Computed values

zirconium(IV) fluoride (ZrF4) (Ccce), two-dimensional crystal, 2 layers by r2SCAN+D3(BJ) -> ionization energy 10.35 eV
Rb2N3I (P4/mbm), (100)-oriented surface, 12.4 Å film by hybrid DFT (HSE06) -> ionization energy 6.02 eV
InGaBi2 (I-42d), (110)-oriented surface, 6.9 Å film by BEEF-vdW -> ionization energy 4.41 eV
Si2CGe (C2), (100)-oriented surface, 12.0 Å film by DFT-PBEsol -> ionization energy 4.92 eV
KRhTe2 (P-3m1), (10-10)-oriented surface, 17.7 Å film by hybrid DFT (HSE06) -> ionization energy 4.23 eV
BiF3 (Pnma), (100) surface, 13.0 Å film by DFT (r2SCAN) -> ionization energy 7.61 eV
KHg2AlS4 (I222), (100)-oriented surface, 12.8 Å film by r2SCAN+D3(BJ)-ATM -> ionization energy 6.26 eV
SrYSe2F (P4/nmm), (100) surface, 8.1 Å film by DFT-PBEsol -> ionization energy 4.70 eV
barium hydride nitride (Ba2NH) (P-3m1), (11-20)-oriented surface, 9.6 Å film by DFT (LDA) -> ionization energy 2.24 eV
Li2HgSiSe4 (I-42m), (100)-oriented surface, 5.7 Å film by EV93 -> ionization energy 5.03 eV
SnGe4Te5 (Cm), (010)-oriented surface, 6.3 Å film by rVV10 -> ionization energy 4.75 eV
scheelite-type ScVO4 (I41/a), (001) surface, 10.6 Å film by DFT-PBEsol -> ionization energy 7.75 eV